Computed values

With PBE0-D3(BJ), we obtain for gaseous Fe(CO)4(thf) (thf: tetrahydrofuran) a molecular dipole moment of 5.73 D, an orbital energy of the HOMO of -6.24 eV, a calculated frontier orbital energy gap of 4.69 eV, a ZPVE of 403.5 kJ mol⁻¹, a standard-state entropy at 298 K of 522 J/(mol K) and a harmonic vibrational frequency of the most intense IR band of 2059 cm⁻¹.
Calculations on gaseous Ni(triaz)2 (triaz: 1,3-diisopropyltriazenido) with PBE0-D3(BJ) (remark: a ground state's spin is unsure) yield a molecular dipole moment of 0.14 D, an orbital energy of the HOMO of -5.78 eV, a calculated frontier orbital energy gap of 4.74 eV, a ZPVE of 1077.4 kJ mol⁻¹, a standard-state entropy at 298 K of 671 J/(mol K) and a harmonic vibrational frequency of the most intense IR band of 1408 cm⁻¹.
Calculations on gaseous Zr(NEt2)(OMe)3 with PBE0-D3(BJ) yield a molecular dipole moment of 0.17 D, an orbital energy of the HOMO of -5.92 eV, a calculated frontier orbital energy gap of 5.67 eV, a ZPVE of 687.6 kJ mol⁻¹, a standard-state entropy at 298 K of 618 J/(mol K) and a harmonic vibrational frequency of the most intense IR band of 1212 cm⁻¹.
With ωB97M-V without VV10//ωB97X-D3(BJ), we obtain for gaseous BiCl3 (name: bismuth trichloride) an electric dipole moment of 3.83 D.
With scalar-relativistic r2SCAN, we obtain for a pair of neutral Kr and Ir atoms in vacuum (lowest-energy state found, μ > 0 for Ir(δ+) polarity) a dipole moment function μ(R) at R = 1.4 Å of 0.27 D, a dipole moment function μ(R) at R = 1.5 Å of 0.07 D, a dipole moment function μ(R) at R = 1.6 Å of -0.20 D, a dipole moment function μ(R) at R = 1.8 Å of -0.28 D, a dipole moment function μ(R) at R = 2 Å of -0.93 D and a dipole moment function μ(R) at R = 2.2 Å of -1.48 D.
Calculations on gaseous chd (chd: 1,3-cyclohexadiene) with PBE0-D3(BJ) yield a μ of 0.52 D, an E(HOMO) of -6.15 eV, a calculated HOMO-LUMO gap (E$_{LUMO}$ − E$_{HOMO}$) of 5.41 eV, a zero-point vibrational energy of 322.1 kJ mol⁻¹ and a S$_m$° (T = 298 K) of 302 J/(mol K).
Calculations on an isolated pair of neutral N and Au atoms (lowest electronic state found, positive if the Au end is positive) with scalar-relativistic r2SCAN yield a dipole moment function μ(R) at R = 0.2 Å of 0.29 D, a dipole moment function μ(R) at R = 0.25 Å of -0.03 D, a dipole moment function μ(R) at R = 0.3 Å of 0.04 D, a dipole moment function μ(R) at R = 0.35 Å of 0.74 D, a dipole moment function μ(R) at R = 0.4 Å of 1.07 D and a dipole moment function μ(R) at R = 0.45 Å of -0.63 D.
With PBE0-D3(BJ), we obtain for gaseous Ba(acnac)2 (acnac: 4-methylamino-3-penten-2-onato) a molecular dipole moment of 0.80 D, an orbital energy of the HOMO of -5.34 eV, a calculated frontier orbital energy gap of 4.67 eV, a ZPVE of 796.7 kJ mol⁻¹, a standard-state entropy at 298 K of 652 J/(mol K) and a harmonic vibrational frequency of the most intense IR band of 1564 cm⁻¹.